{"formula": "SiCl4(ads) on Si-terminated t-MoSi2(112) with preadsorbed Si (16.9 nm⁻²)", "case": "periodic surface cell of 1.24 square nanometres", "xc": "r²SCAN+rVV10//rev-vdW-DF2", "remark": "the same calculation in rev-vdW-DF2 missed its lab check on clean surfaces; the surface itself rearranges; the layer rearranges into a lower form than its reference; the layer has a lower arrangement that the search missed", "adsorption energy (negative if bound) [eV]": -0.48, "change in adsorption energy from the clean surface (positive if weaker) [eV]": -0.06}
{"formula": "Ni(iPr-amd)2 adsorbed on Al/Ni-terminated NiAl(110) precovered with 8.5 H per nm²", "case": "1.64 nm² cell, iPr-amd: N,N'-diisopropylacetamidinate", "xc": "optB88-vdW//rev-vdW-DF2", "remark": "the same calculation in rev-vdW-DF2 missed its lab check on clean surfaces", "adsorption energy (negative if bound) [eV]": -1.93, "change in adsorption energy from the clean surface (positive if weaker) [eV]": 0.43}
{"formula": "adsorbed CH3 on the Al-terminated (001) surface of θ-CuAl2 with a 1-dimethylamino-2-propoxide (dmap) precoverage of 2.2 per nm²", "case": "1.83 nm² cell, dmap: 1-dimethylamino-2-propoxide", "xc": "r²SCAN+rVV10//rev-vdW-DF2", "remark": "the same calculation in rev-vdW-DF2 missed its lab check on clean surfaces; the surface itself rearranges", "adsorption energy (negative if bound) [eV]": -2.03}
{"formula": "CH3 adsorbed on Rh(211) precovered with 1.7 hfac per nm²", "case": "1.78 nm² cell, hfac: hexafluoroacetylacetonate", "xc": "rev-vdW-DF2", "remark": "this method missed its lab check on clean surfaces; the layer has a lower arrangement that the search missed; the search may have missed a lower arrangement of the layer", "adsorption energy (negative if bound) [eV]": -2.49}
{"formula": "F-precovered Mo(110) (7.1 F per nm²) with adsorbed Si2H6", "case": "periodic surface cell of 1.12 square nanometres", "xc": "optB88-vdW//rev-vdW-DF2", "remark": "the same calculation in rev-vdW-DF2 missed its lab check on clean surfaces; the layer rearranges into a higher form than its reference, and a lower one may exist; an adsorbate has partly split; an adsorbed state may be short-lived; it may split as it lands", "adsorption energy (negative if bound) [eV]": -3.13}
{"formula": "SiH2(NHtBu)2 adsorbed on a free monolayer of WS2", "case": "associative (non-dissociative) adsorption at 0.72 nm⁻²", "xc": "HSE06-D3//r²SCAN+rVV10", "remark": "not checked against measurements", "adsorption energy (negative if bound) [eV]": -0.97}
{"formula": "CO2 adsorption complex on clean Ti(0001)", "case": "associative (non-dissociative) adsorption at 0.84 nm⁻²", "xc": "r²SCAN+rVV10", "remark": "this method missed its lab check; the slab's magnetism is unchecked; the slab's magnetism is probably much exaggerated", "adsorption energy (negative if bound) [eV]": -3.72}
{"formula": "Ir(acac)(CO)2 adsorbed on Ir(211) precovered with 7.7 NH per nm²", "case": "1.82 nm² cell, acac: acetylacetonate", "xc": "optB88-vdW//rev-vdW-DF2", "remark": "the same calculation in rev-vdW-DF2 missed its lab check on clean surfaces; it may split as it lands", "adsorption energy (negative if bound) [eV]": -1.98, "change in adsorption energy from the clean surface (positive if weaker) [eV]": 2.27}